DFT results

detailed balance with unit sticking on r2SCAN+rVV10//rev-vdW-DF2 gives Hf(CH3O)(MeCp)2(CH3) adsorbed on Si-terminated HfSi(210) (axes b < c < a) (remark: the same calculation in rev-vdW-DF2 missed its lab check on binding energies) a log10 of the thermal desorption rate constant k_des in s⁻¹ at 200 °C of 0.1, a log10 of the thermal desorption rate constant k_des in s⁻¹ at 300 °C of 3.8 and a log10 of the thermal desorption rate constant k_des in s⁻¹ at 400 °C of 6.3. LAK on r2SCAN geometries predicts that a Ga atom (bonded to 5 O; 3.88 Å from the defect) at an O vacancy holding two H (charge +2; as one H on metal and a hydroxyl; the missing O was bonded to 3 Ga; nearest metals Ga at 1.8 Å, Ga at 1.8 Å, Ga at 2.3 Å, Ga at 2.9 Å and Ga at 3.3 Å) in amorphous Ga2O3 (remark: such values missed their lab check; a learned potential made the glass) has a gallium-71 quadrupolar coupling C_Q of -31.2 MHz. r2SCAN molecular dynamics predicts that the recoil ejection of HfCl from the surface of amorphous HfO2 (6.7 OH per nm²) after substitution of Cl for OH at 5.0 per nm² (single trajectory, 13.25 eV kick to the whole HfCl group along the outward normal (3 Hf-O and 2 Hf-Cl surface bonds, Hf 2.36 Å below the topmost atom), 1.19 nm² cell at 0 K, fragment taken as the kicked atoms with the ligands they carried, less any lost on the way) (remark: may be off, as the trajectory didn't conserve energy well; a learned potential made the glass) has a sum of the atomic-sphere magnetic moments of the departing fragment at 14.8 fs of 0.00 Bohr magnetons, a sum of the atomic-sphere magnetic moments of the departing fragment at 32.8 fs of 0.00 Bohr magnetons, a sum of the atomic-sphere magnetic moments of the departing fragment at 52.3 fs of 0.00 Bohr magnetons, a sum of the atomic-sphere magnetic moments of the departing fragment at 79.23 fs of 0.00 Bohr magnetons, a sum of the atomic-sphere magnetic moments of the departing fragment at 115.23 fs of 0.00 Bohr magnetons and a sum of the atomic-sphere magnetic moments of the departing fragment at 154.23 fs of 0.00 Bohr magnetons. RPBE//r2SCAN+rVV10 gives the reaction O(surface) + Br2(g) → 2 Br(surface) + 1/2 O2(g) on initially bare anatase TiO2(001), after replacing 7.0 O per nm² by 2 Br each (1.28 nm² cell) (remark: not checked against measurements; a rebuilt layer, which a real surface needn't reach; the starting surface has a lower form) a mean ΔE_rxn from zero up to this coverage of 0.96 eV. RPBE//rev-vdW-DF2 gives *Rh(CO) → *Rh + *CO on Rh(100) an E_TS − E_IS, with the adsorbed reactant as initial state of 0.12 eV. r2SCAN with semicore states predicts that a Zn atom (bonded to 4 O at 1.92 to 2.08 Å) in non-crystalline Ga-Zn oxide of metal composition Ga:Zn = 5:1 (pristine structure from quench run 7) (remark: such values missed their lab check; a learned potential made the glass) has a C_Q(⁶⁷Zn) of -14.4 MHz. PBE0-D3(BJ)/SMD//B3LYP-D4 with no outer waters predicts that the complexation of aqueous Zr(OH)4(H2O)2 by C4H6O4 to form Zr(C4H4O4)(OH)2(H2O)2 plus 2 H2O (ligand, in any protonation state: succinate) (remark: not checked against measurements, and ωB97M-V/SMD's mean absolute error on binding constants is 9.3 log units) has a decadic logarithm of K_eq at 25 °C of 7.2. r2SCAN+rVV10 gives a shorted capacitor of tetragonal (P42/nmc) ZrO2 (100) between O-ended RuO2(100) electrodes (8 cation planes thick, clamped to the polar phase's lattice, pseudocubic indices, fourfold axis in the plane along the polar phase's long axis, rutile RuO2 strained to fit the film, single domain, at the narrower of its two interfaces) (remark: not checked against measurements; an electrode reconstructed; an interface reacted; the film reconstructed here) an areal density of Zr(film)–Ru(electrode) contacts of 17.5 per nm², a shortest contact distance between film Zr and electrode Ru atoms of 2.74 Å and an average length of interfacial contacts between Zr atoms of the film and Ru atoms of the electrode of 3.44 Å.